Simulation summary

Cu(111)/YF<sub>3</sub>(001) (β-YF3 type) interface; r2SCAN+rVV10 with HSE06 band edges; n-type barrier height 4.18 eV
a-Ga<sub>0.8</sub>La<sub>0.2</sub>O<sub>1.09</sub>N<sub>0.27</sub> deposited on GaN; r2SCAN with hybrid band edges (remark: a learned potential made the glass; this method failed a lab check: barrier for electrons); conduction-band offset ΔE<sub>c</sub> (barrier for electrons) 0.806 eV
Y_Co at the CoSi<sub>2</sub>(001)/Si(001) interface with 0.5 ML Co, 2D concentration of 1.69×10¹⁴ atoms per cm²; r2SCAN (remark: another sort of site lies lower; a lone dopant may differ; an idealized interface; this method failed its lab check); n-type Schottky barrier height 0.07 eV; φ<sub>B</sub>,p 0.71 eV
Pt<sub>3</sub>Sn deposited on β-Ga<sub>2</sub>O<sub>3</sub>(001); r2SCAN with HSE06 band edges (remark: this method failed its lab check); n-type barrier height 0.79 eV; p-type barrier height 3.39 eV
amorphous B1O1.29N0.14 on Si; r2SCAN with hybrid band edges (remark: a learned potential made the glass; this method failed its lab check); conduction-band offset ΔE<sub>c</sub> (barrier for electrons) 3.547 eV; valence-band offset ΔE<sub>v</sub> (barrier for holes) 4.659 eV
Fm-3m ScSb(100) on P21/c NdSe2(100); r2SCAN+rVV10 with HSE06 band edges (remark: this method failed a lab check: a barrier's change between two metals on one substrate; 4f levels left out); n-type barrier height -0.09 eV; p-type barrier height 0.53 eV
Bi(0001)/SnS(100); r2SCAN+rVV10 with HSE06 band edges (remark: this method failed a lab check: a barrier's change between two metals on one substrate); n-type barrier height 0.56 eV; p-type barrier height 0.67 eV
Mg<sub>2</sub>Cu deposited on InP(001); r2SCAN with HSE06 band edges (remark: this method failed its lab check); n-type barrier height -0.07 eV; p-type barrier height 1.40 eV
V3Sb on InAlP2(001); r2SCAN with HSE06 band edges (remark: this method failed its lab check); n-type barrier height 0.98 eV; p-type barrier height 1.25 eV
CaAl<sub>2</sub> deposited on InGaP<sub>2</sub>(001); r2SCAN with HSE06 band edges (remark: this method failed its lab check); n-type barrier height 0.36 eV; p-type barrier height 1.37 eV
CuSe<sub>2</sub>(101)/CdZnTe<sub>2</sub>(001) [zincblende (100)]; r2SCAN+rVV10 with HSE06 band edges (remark: this method failed a lab check: a barrier's change between two metals on one substrate); n-type barrier height 1.47 eV; p-type barrier height 0.06 eV
RuAl(111)/ScAl<sub>3</sub>N<sub>4</sub>(010) [wurtzite (11-20)]; r2SCAN+rVV10 with HSE06 band edges (remark: this method failed a lab check: a barrier's change between two metals on one substrate); n-type barrier height 2.49 eV; p-type barrier height 2.55 eV
Ta<sub>5</sub>Si<sub>3</sub> deposited on Si(001), with Zn segregation; r2SCAN with HSE06 band edges (remark: this method failed its lab check); n-type barrier height 0.49 eV; p-type barrier height 0.63 eV
Ti<sub>2</sub>Ga<sub>3</sub> deposited on H-terminated diamond(110); r2SCAN with HSE06 band edges (remark: this method failed its lab check); n-type barrier height 4.87 eV; p-type barrier height 0.42 eV
WSi<sub>2</sub> deposited on AlN(10-10); r2SCAN with HSE06 band edges (remark: this method failed its lab check); n-type barrier height 2.20 eV; p-type barrier height 3.41 eV
WC on In2AsP(001); r2SCAN with HSE06 band edges (remark: this method failed a lab check: a barrier's change between two contacts on one III–V crystal; this method failed a lab check: a barrier's change between two nitrides or other such compounds on Si or Ge); n-type barrier height -0.10 eV; p-type barrier height 0.85 eV